Formula; Symmetry; System; Functional; Remark; Result; observed
monoclinic Nb2As3P; #8; -; r2SCAN; -; shortest distance between two atoms 2.423 Å; -
RhK2F6; -; (10-10)-oriented film, t ≈ 10 Å, outermost K atoms replaced with Rb; r2SCAN; -; electron affinity 4.91 eV; -
cubic Ti2CaSrO6; #225; -; PBE; doubtful: the cell and its end members may not have kept one structure; energy of mixing from SrTiO3 and CaTiO3 in the Pm-3m structure 2.721 meV/atom; -
tetragonal ZrO2 (100); #137; 3.6 Å thick; HSE06@PBE; -; computed smallest direct gap 5.488 eV; ZrO2 (tetragonal, P42/nmc): smallest direct gap = 5.87 eV (film, nanostructure, 5 nm layers in Al2O3 nanolaminate, Al2O3 absorption subtracted, optical transmission and reflection)